## CdZnSSe (space group R3m), (11-20) surface, 8.0 Å film
Stillinger-Weber (force field) results
surface energy per unit area: 0.86 J m⁻²

## monoclinic Hg₂ZnTe₃ (space group Cc, monoclinic)
PBE+D3 results
remark: doubtful: it includes the strain energy of another functional's geometry
formation energy from the elements: -0.20 eV per atom

## tetragonal Ga₂AsP (space group P-4m2, tetragonal), neutral Ga on the P site, 32-site supercell, all Δμ = 0 relative to the elemental phases
RPBE results
remark: doubtful: it includes the strain energy of another functional's geometry
defect formation energy: 2.16 eV

## lithium fluoride (110), 15.6 Å thick
HSE06@PBE results
valence band maximum below the vacuum level: 8.99 eV
measured: LiF (Fm-3m): ionisation energy = 12 eV (approximate value, top of F 2p valence band)

## tetragonal gallium phosphate (100) (space group I-4, tetragonal), 7.4 Å thick
SCAN results
valence band maximum below the vacuum level: 8.97 eV

## tetragonal tungsten disilicide (101), 14.8 Å thick
DFT (LDA) results
work function Φ: 5.23 eV
measured: WSi2 (I4/mmm): work function = 4.62 eV

## SnSi2GeO8 (space group C2)
DFT-PBEsol results
harmonic average of the effective mass of holes over crystal directions: 3.400 m0
Hill-averaged shear modulus G_H: 21.51 GPa
E_Hill: 42.31 GPa
highest zone-center phonon frequency of the computed cell: 1073 1/cm
SiGeO₄–SnSiO₄ mixing energy (C2221 endmembers as reference): 0.734 meV per atom
polycrystalline longitudinal elastic wave velocity v_l: 3.537 km s⁻¹

## Cu2InAl3 (space group Fmm2), (110) surface, 6.5 Å film
PET-OMat-S (machine-learned potential) results
surface energy per unit area: 0.86 J m⁻²

## hexagonal Ta₂Nb₃N₅ (space group P-6m2, hexagonal), neutral N vacancy (site 1 of 3), 40-site supercell, all Δμ = 0 relative to the elemental phases
PET-OMAD-S (machine-learned potential) results
defect formation energy: 4.01 eV

## tetragonal Be₃FeCoZn₃ (space group P-4m2, tetragonal)
DFT-PBE results
theoretical band gap: 0.00 eV

## SrAs (space group P-62m), (10-10) surface, 7.1 Å film
DFT-PBE results
work function Φ: 2.27 eV

## In4PAs2Sb (space group R3m), neutral P-on-Sb antisite, 32-atom cell
WC results
theoretical highest occupied to lowest unoccupied eigenvalue gap: 0.000 eV

## tetragonal Pb₃ZrTi₂O₉ (space group P4mm, tetragonal), neutral Ti vacancy (site 2 of 2), 30-site supercell, all Δμ = 0 relative to the elemental phases
r2SCAN+rVV10 results
remark: doubtful: it includes the strain energy of another functional's geometry
defect formation energy: 13.92 eV

## Ga2NAs (space group R3m), Sn substituting for N, 1 in 7
DFT-r2SCAN results
ΔE_sub: 0.43 eV

## Sn2Ge2SeTe3 (space group Cm), (010) surface, 4.3 Å film
HSE06@PBE results
valence band maximum below the vacuum level: 4.91 eV

## HfNbCN (space group P4/mmm)
DFT-PBEsol results
DOS within ~0.4 eV of E_F: 0.343 states/eV per atom